LC-ωPBE-D3(BJ)/SMD//B3LYP-D4 with no outer waters and a literature proton hydration energy run on conversion of aqueous [Hf(C2H3O2)(OH)(H2O)4]²⁺ and H2O into [Hf(C2H3O2)(OH)2(H2O)4]⁺ and H⁺, ligand, in any protonation state: acetate (remark: the same calculation in ωB97M-V/SMD missed its lab check; the method's mean absolute error on like measurements is 4.1 log units) finished: −log K_a at 25 °C = 4.3
DLPNO-CCSD(T)/CBS//B3LYP-D4 plus ωB97M-V/SMD solvation with no outer waters and a literature proton hydration energy run on aqueous equilibrium [As(C3H2O4)(OH)4]⁻ ⇌ [AsO2(C3H2O4)(OH)]²⁻ + H2O + H⁺, ligand, in any protonation state: malonate (remark: the same calculation in ωB97M-V/SMD missed its lab check; the method's mean absolute error on like measurements is 4.4 log units) finished: −log K_a at 25 °C = 4.4
r2SCAN-D4/SMD//B3LYP-D4 with 12 explicit outer waters run on deprotonation of [Ti(C2O4)2(H2O)3] in water to give [Ti(C2O4)2(OH)(H2O)]⁻, H2O and H⁺, ligand, in any protonation state: oxalate (remark: the same calculation in ωB97M-V/SMD missed its lab check; the method's mean absolute error on like measurements is 2.6 log units) finished: −log K_a at 25 °C = -3.9
ωB97M-V/SMD//B3LYP-D4 with 12 explicit outer waters run on [Zn(C10H13N2O8)]⁻ = [Zn(C10H12N2O8)]²⁻ + H⁺ (aqueous), ligand, in any protonation state: ethylenediaminetetraacetate (remark: this method missed its lab check; the method's mean absolute error on like measurements is 1.6 log units) finished: −log K_a at 25 °C = 5.8, standard reaction free energy ΔG° at 25 °C = 33.3 kJ mol⁻¹